{"compound": "monoclinic Hf2SnO5", "space_group": "C2/c, #15", "method": "HSE06", "ΔHf [eV/atom]": -3.01}
{"compound": "Cs2ZnTiTe4", "space_group": "Fddd", "method": "r²SCAN", "ΔHf [eV/atom]": -1.04}
{"compound": "orthorhombic V2O5", "space_group": "Pnma, #62", "method": "r2SCAN+U+rVV10", "ΔHf [eV/atom]": -2.24, "observed": "V2O5 (Pmmn): formation enthalpy = -2.3 eV/atom (298 K)"}
{"compound": "rhombohedral NaInO2", "space_group": "R-3m, #166", "method": "r2SCAN+rVV10", "ΔHf [eV/atom]": -1.93}
{"compound": "monoclinic Li2MgHfZrN4", "space_group": "P2/c, #13", "method": "r²SCAN", "ΔHf [eV/atom]": -1.46}
{"compound": "Y4Th2Zr3O14Br2F2", "space_group": "P-3m1", "method": "r2SCAN+rVV10", "ΔHf [eV/atom]": -3.79}
{"compound": "TaNbN2", "space_group": "P-6", "method": "r²SCAN", "ΔHf [eV/atom]": -1.35}
{"compound": "triclinic Cu3O2(O2)", "space_group": "P-1, #2", "method": "r2SCAN+U+rVV10", "ΔHf [eV/atom]": -0.51}
{"compound": "Na3CuGa4Si8O24", "space_group": "P2", "method": "r²SCAN", "ΔHf [eV/atom]": -2.60}
{"compound": "AlB2-type VB2", "space_group": "P6/mmm", "method": "r²SCAN", "ΔHf [eV/atom]": -0.78, "observed": "formation enthalpy = -48.7 kcal/mol (298 K)"}
{"compound": "Be11CrSe12", "space_group": "Fdd2", "method": "r2SCANh", "ΔHf [eV/atom]": -0.46}
{"compound": "monoclinic NaSbO3", "space_group": "C2/m, #12", "system": "non-spin-polarized", "method": "r²SCAN", "ΔHf [eV/atom]": -1.76}
{"compound": "rock salt BaO", "space_group": "Fm-3m, #225", "method": "SCAN", "ΔHf [eV/atom]": -2.79, "observed": "formation enthalpy = -553.5 kJ/mol, or -2.868 eV/atom (NaCl type, 298 K)"}
{"compound": "monoclinic Li5CuSi3O9", "space_group": "P2_1, #4", "method": "r²SCAN", "ΔHf [eV/atom]": -2.53}
{"compound": "orthorhombic PbSi2O5", "space_group": "Pnna, #52", "method": "HSE06", "ΔHf [eV/atom]": -2.44}
{"compound": "Mg2SnI6", "space_group": "P-31m", "method": "r2SCAN+rVV10", "ΔHf [eV/atom]": -0.98}